Calculated properties

At the HSE06 level, a neutral Te-on-Pb antisite defect (Te_Pb) (site 2 of 4) in Pb2SnS2Te (space group P3m1, trigonal) (36-atom cell, from the pure elements) (remark: doubtful: the cell's symmetry or starting geometry may have kept it from a lower structure) shows an E_f of 1.57 eV.